At the hybrid DFT (HSE06) level, Sr2NF in Fd-3m shows a calculated Eg^dir of 2.481 eV.

At the DFT (PBEsol) level, InGa2B3As6 in P3m1 shows a heat of formation of 0.13 eV atom⁻¹.

At the PET-MAD-S 1.6 (machine-learned potential) level, NaYPo2 in R-3m shows a C44 of 16.65 GPa, a Voigt-Reuss-Hill Poisson ratio ν_VRH of 0.228, a polycrystalline longitudinal sound velocity of 2.856 km/s, an aggregate shear-wave velocity VS of 1.696 km/s and a ΘD (elastic) of 173.5 K.

According to DFT (r2SCAN), ZrTe in P-6m2 (+1.5% uniaxial strain along [1-100]) has a strain energy of 1.539 meV atom⁻¹ and a uniaxial stress (tension positive) of 1.425 GPa.

At the PET-OMAD-S (machine-learned potential) level, MgHg2S2Se in I4mm shows a bulk modulus B0 of 67 GPa.

At the PET-OMat-S (machine-learned potential) level, TaV3Pd4 in Pmm2 shows a heat of formation of -0.23 eV atom⁻¹.

At the MACE-MPA-0 (machine-learned potential) level, MgCdHfO4 in Imma (remark: without LO-TO splitting) shows a top zone-centre optical mode of 660 cm^-1.

According to optB88-vdW, La2PdAs2 in P6_3/mmc (+3% biaxial strain in (0001), no Poisson relaxation) has a density of states within about 0.2 eV of the Fermi energy of 0.150 states/eV per atom.